Simulation summary

formula, case, theory, remark, result
bare (0001) face of ruthenium, "reaction RuO4 → RuO3* + O* at a full inhibitor layer of ethanethiol (bound by EtSH → C2H5S* + ½ H2; 6.3 per nm²), lateral cell area 1.57 nm², under 10 Pa of gas", transition-state theory on optB88-vdW//r²SCAN+rVV10, "not checked against measurements; each molecule is taken to wait as the bound ion; from a constrained structure, not a true saddle; the adsorbed precursor is ionized, so this holds only at about one per cell; the inhibitors move aside, over an unknown barrier; the rate leaves out the wait in a deeper state, so may be far too fast; the top may be a constrained point on the way into the layer; with estimated vibrations", Arrhenius parameter Ea for the rate constant from the adsorbed state at 250 °C 0.79 eV; log10[k(250 °C)/s⁻¹] for the adsorbed precursor state reacting 4.0
"NH2/NH-terminated amorphous Si3N4 (4.3 NH2/nm², 4.3 NH/nm²)", "reaction N-H* + HfI4 → N-HfI3* + HI at a full inhibitor layer of acetic acid (bound by AcOH + NH2* → C2H3O2* + NH3; 4.3 per nm²), lateral cell area 1.16 nm², under 10 Pa of gas", transition-state theory on HSE06-D3(BJ)//r²SCAN+rVV10, not checked against measurements; its edge-sharing tetrahedra may be unusually reactive; one patch of a glass that a learned potential made; the slab has a lower form; with estimated vibrations, Arrhenius parameter Ea for the rate constant from the adsorbed state at 250 °C 1.68 eV; log10[k(250 °C)/s⁻¹] for the adsorbed precursor state reacting -3.0; log10 of the reverse rate constant in s⁻¹ at 250 °C 9.2; log10 of the reaction probability per surface collision at 250 °C -6.4
"methylated amorphous SiO2 (a model of SiOCH), with 2.8 Si-CH3 and 1.4 OH per nm²", "reaction [C4H6O2]H* + RuO4 → [C4H6O2]ORuO2(OH)* at a full inhibitor layer of butanoic acid (bound by nPrCOOH + OH* → C4H7O2* + H2O; 0.7 per nm²), 1.45 nm² cell, gas at 10 Pa", transition-state theory on rev-vdW-DF2//r²SCAN+rVV10, not checked against measurements; one patch of a glass that a learned potential made; the slab may have a lower form; with estimated vibrations, "Arrhenius parameter Ea for the rate constant from the adsorbed state at 250 °C 0.81 eV; log10[k(250 °C)/s⁻¹] for the adsorbed precursor state reacting 4.4; log10 of the reverse rate constant in s⁻¹ at 250 °C 1.6; base-10 logarithm of the per-site forward rate in s⁻¹ at 250 °C, assuming no reverse reaction -5.3"
bare (110) face of tungsten, "reaction [C2H6N]* + HfI4 → I* + [C2H6N]HfI3 at a full inhibitor layer of bis(dimethylamino)dimethylsilane (bound by SiMe2(NMe2)2 → SiC4H12N* + C2H6N*; 1.3 per nm²), lateral cell area 1.48 nm², under 10 Pa of gas", transition-state theory on r²SCAN+rVV10, not checked against measurements; an unconfirmed saddle; with estimated vibrations, Arrhenius parameter Ea for the rate constant from the adsorbed state at 250 °C 0.74 eV; log10(A / s⁻¹) for the reaction from the adsorbed state at 250 °C 12.9; log10[k(250 °C)/s⁻¹] for the adsorbed precursor state reacting 5.8; log10 of the reverse rate constant in s⁻¹ at 250 °C -2.9; log10 of the reaction probability per surface collision at 250 °C -7.5
a-HfO2 with an OH site density of 6.7 sites/nm², "reaction Hf(NMe2)4 → HfC8H24N4(H)* (in which the surface's O-H bond parts, with what it took from the surface in brackets; Hf(NMe2)4 = tetrakis(dimethylamido)hafnium) at a full inhibitor layer of hexamethyldisilazane (bound by SiMe3(NHSiMe3) + H* → SiC3H9* + SiC3H11N; 2.5 per nm²), lateral cell area 1.19 nm², under 10 Pa of gas", transition-state theory on rev-vdW-DF2//r²SCAN+rVV10, not checked against measurements; one patch of a glass that a learned potential made; with estimated vibrations, "Arrhenius parameter Ea for the rate constant from the adsorbed state at 250 °C 0.35 eV; log10[k(250 °C)/s⁻¹] for the adsorbed precursor state reacting 7.5; base-10 logarithm of the per-site forward rate in s⁻¹ at 250 °C, assuming no reverse reaction -4.7"
bare TiN(100), "reaction [C2H6N]* + Ru(EtCp)(dmpd) → dmpd* + [C2H6N]Ru(EtCp) (Ru(EtCp)(dmpd) = (2,4-dimethylpentadienyl)(ethylcyclopentadienyl)ruthenium) at a full inhibitor layer of bis(dimethylamino)dimethylsilane (bound by SiMe2(NMe2)2 → SiC4H12N* + C2H6N*; 1.1 per nm²), 1.78 nm² cell, gas at 10 Pa", transition-state theory on optB88-vdW//r²SCAN+rVV10, "not checked against measurements; a higher saddle may lie on the way; a structure isn't fully relaxed; an upper limit; from a constrained structure, not a true saddle; its electronic state is in doubt; the true top may be higher; with estimated vibrations", Arrhenius parameter Ea for the rate constant from the adsorbed state at 250 °C 3.77 eV; log10[k(250 °C)/s⁻¹] for the adsorbed precursor state reacting -22.8